Within DD-r2SCAN, a Be substitutional on Al neighboring a Li substitutional on Al (BeAl–LiAl) in 2H-AlN (lowest-energy configuration for each charge state) (remark: not checked against measurements) is found to have a lowest principal value of the elastic dipole (positive if it expands the crystal) (charge -1, Fermi level at the valence band top) of -7.9 eV, a middle principal value of the elastic dipole (positive if it expands the crystal) (charge -1, Fermi level at the valence band top) of 4.0 eV and a highest principal value of the elastic dipole (positive if it expands the crystal) (charge -1, Fermi level at the valence band top) of 6.1 eV. A surface O atom (bonded to Hf, and to W of the adsorbate; 1.1 Å above the adsorbate-free surface's top heavy atom) beside intact adsorbed WF6 on clean monoclinic HfO2(001) surface (coverage 0.95 × 10¹⁴ cm⁻²) was studied in r2SCAN on r2SCAN+rVV10 geometries (remark: the surface is metastable, as it has a lower form; at best metastable, as a reacted form is lower; a bond of the surface opens), where its Bader charge of O (ground state) equals -0.87 e. Within HSE06-D3(BJ)//r2SCAN+rVV10, the etch step Cl2(g) → Cl (on a further Si and a further Si) + Cl (on the site's own Si), with the surface's Si-Si parted (the first reaction of Cl2 near the Si-Si back bond of (*Si)2SiF2; once the site has reacted with 1 F2) on fluorine-passivated Si(100)-2×1 surface with one fluorine atom on each dimer atom (periodic slab with a lateral area of 1.18 nm²) (remark: r2SCAN+rVV10 missed its lab check on barriers; a lower path may exist; another bond may react more easily) is found to have an activation barrier (from the adsorbed state) of 0.58 eV, a transition-state energy (relative to the separated reactants) of 0.37 eV, a reverse barrier of 1.50 eV and an overall barrier (largest rise from any state to a later one) of 0.58 eV. The ligand transfer O* + WOF4 → O-WOF3* + F*, which hands F to a top Mo atom (originally bonded to 6 O) on bare alpha-MoO3(010) (lateral cell area of 1.29 nm²) was studied in transition-state theory on HSE06-D3(BJ)//r2SCAN+rVV10 (remark: not checked against measurements; a higher saddle may lie on the way; a lower path may exist; the slab may be too thin), where its log10 of the rate of crossing the barrier in s⁻¹ (from the gas at 1 Torr, per free site, 150 °C) equals -8.4, its log10 of the rate of crossing the barrier in s⁻¹ (from the gas at 1 Torr, per free site, 250 °C) equals -6.8, its log10 of the rate of crossing the barrier in s⁻¹ (from the gas at 1 Torr, per free site, 350 °C) equals -5.7, its log10 of the rate constant of crossing the barrier in s⁻¹ (from the adsorbed state, 150 °C) equals -2.9, its log10 of the rate constant of crossing the barrier in s⁻¹ (from the adsorbed state, 250 °C) equals -0.1 and its log10 of the rate constant of crossing the barrier in s⁻¹ (from the adsorbed state, 350 °C) equals 1.9. Cu at the Σ5 (001) twist grain boundary in bcc Mo (substituting for Mo, 1.01 solute atoms per nm²) was studied in r2SCAN + Landauer transport (remark: this method missed its lab check on pure metals' clean boundaries; may not be converged), where its specific resistance added to the clean boundary's equals 0.010 fΩ m², its specific resistance equals 1.12 fΩ m², its mean electron reflection probability equals 58.2 % and its Landauer conductance per area equals 0.5174 ×10¹⁵ S/m². A C substitutional on B neighboring a C substitutional on N (CB–CN) in zinc-blende BN (charge +1, spin 1/2, about Cs symmetry, nucleus: N with 4 B at 1.54 to 1.59 Å, 2.59 Å from the atom with the most spin, mean of 2 alike) was studied in r2SCAN on HSE06 geometries (remark: in a test radical the isotropic part was over 25% off the all-electron value), where its isotropic ¹⁴N hyperfine coupling a equals 4.70 MHz and its axial ¹⁴N hyperfine coupling b (A∥ = a + 2b) equals 2.98 MHz. Within rev-vdW-DF2, SiH3N(CH3)2 on Ni-terminated δ-Ni2Si(100) (b < a < c setting) with 3.8 N(CH3)2 nm⁻² preadsorbed (simulation cell of 1.05 nm² in the surface plane) (remark: a rough estimate, and no saddle; the path's top lies elsewhere) is found to have an energy to press the molecule through the layer, relative to the gas of 0.40 eV. the reaction HCl* → Cl* + H* on Si-terminated IrSi(011) (axes b < a < c) precovered with 5.1 OH per nm² (simulation cell of 1.57 nm² in the surface plane) was studied in rev-vdW-DF2, where its Cl-H distance in the transition state (breaking bond) equals 1.44 Å, its magnitude of the transition state's imaginary frequency (rigid slab) equals 81 cm-1, its net Bader charge on the adsorbate in the transition state equals -0.14 e and its zero-point correction to the forward barrier equals -0.08 eV. A Ga atom (bonded to 4 O; 3.34 Å from the defect) at interstitial H (charge -1; as a hydroxyl; nearest metals Ga at 2.5 Å, Ga at 2.7 Å, Ga at 3.1 Å, Ga at 3.3 Å and Ga at 3.3 Å) in amorphous gallium zinc oxide with an atomic Ga:Zn ratio of 2:1 was studied in LAK on r2SCAN geometries (remark: such values missed their lab check; a learned potential made the glass; metals trap two of the electrons; includes a lasting rearrangement of the glass), where its quadrupole coupling C_Q of ⁷¹Ga equals 14.1 MHz. Within r2SCAN+rVV10 on rev-vdW-DF2 geometries, an ordered monolayer of the phosphonic acid C10H6F17O3P (R-PO(OH)2 → RPO3H* + ½ H2, R = 1H,1H,2H,2H-perfluorodecyl) on bare Ir(111) (2.62 molecules per nm², 1 per cell) (remark: this kind of calculation missed its lab check; such changes were mostly too negative) is found to have a change in work function on coating of -1.32 eV. An ordered monolayer of the thiol C8H18S (R-SH → RS* + H*, R = octyl, H* on a surface anion) on bare monoclinic ZrO2(001) (3.73 molecules per nm², 1 per cell) was studied in r2SCAN+rVV10 on rev-vdW-DF2 geometries (remark: not checked against measurements; the surface may rebuild to a lower form), where its reaction energy per molecule (from the uncoated surface and the gas, negative if favourable) equals -2.28 eV. Within TASK, an O vacancy with added F near the interface of SiO2 on Si0.75Ge0.25(110) strained to Si (0.3 Å into the amorphous SiO2 from interface 1) (remark: one site in one model; the same calculation in HSE06 missed its lab check) is found to have a transition level above valence band of Si0.75Ge0.25 (+1/-1) of 0.34 eV. Within RPBE, AsB (F-43m) ((111)[11-2] shear at a constant hydrostatic pressure of 8 GPa, other stress components relaxed, stress and strain relative to the hydrostatic state) is found to have a true shear stress (at 21% shear strain) of 15.9 GPa, a true shear stress (at 24.5% shear strain) of 16.9 GPa, a true shear stress (at 28% shear strain) of 17.5 GPa, a true shear stress (at 31.5% shear strain) of 17.9 GPa, a true shear stress (at 35% shear strain) of 18.3 GPa and a true shear stress (at 38.5% shear strain) of 18.5 GPa. gaseous SnF4(OH2) (name: aquatetrafluorotin) was studied in binary-encounter-Bethe (BEB) theory on G0W0 levels//ωB97X-D3(BJ) (remark: not checked against measurements), where its electron energy at the peak of the ionization cross section equals 108 eV. the Mo/o-ZrO2/Mo stack in short circuit ((001)-oriented Pca2_1 film, (110)-oriented metal) (8 cation planes thick, bcc Mo strained to fit the film, abrupt single-domain model, polarization counted from cubic fluorite, with 1/2 H added for each outermost cation at its top interface, polarized toward the top interface) was studied in r2SCAN+rVV10 (remark: not checked against measurements; includes any change in the interface's reconstruction), where its energy change from the stoichiometric interface (relative to H2 at 0 K, uncorrected) equals -0.66 eV per H added. Within DD-r2SCAN, a Te substitutional on As neighboring the H interstitial (Te_As–H_i) in zinc-blende AsGa (F-43m) (lowest-energy configuration for each charge state) (remark: the pair may not be bound) is found to have a relaxation volume (charge +2, Fermi level at the valence band top) of 27.8 Å³, a relaxation volume (charge +2, Fermi level at the conduction band bottom) of 64.1 Å³, a slope of the formation energy with tensile biaxial strain in the (001) plane (charge +2, Fermi level at the valence band top, minimum over orientations) of -154 meV/%, a slope of the formation energy with tensile biaxial strain in the (001) plane (charge +2, Fermi level at the valence band top, maximum over orientations) of -139 meV/%, a slope of the formation energy with tensile strain under uniaxial stress along [110] (charge +2, Fermi level at the valence band top, minimum over orientations) of -90 meV/% and a slope of the formation energy with tensile strain under uniaxial stress along [110] (charge +2, Fermi level at the valence band top, maximum over orientations) of -62 meV/%.